{"compound": "FeCoSi2", "space_group": "P21", "system": "double counting: fixed, bands: pbesol, kelvin: 600, wavelength: 5000", "method": "PBEsol+DMFT at 600 K with a fixed double counting", "paramagnet's gap in DMFT's optics [eV]": 0.0, "reflectance at 5000 nm by DMFT [%]": 74, "absorption coefficient at 5000 nm by DMFT [per μm]": 16.3, "weight of the conductivity under 0.5 eV by DMFT, as a share of the bands' [%]": 88, "solar absorptance of a metal's flat surface by DMFT [%]": 54, "daylight transmittance of a metal's 10 nm film by DMFT [%]": 29}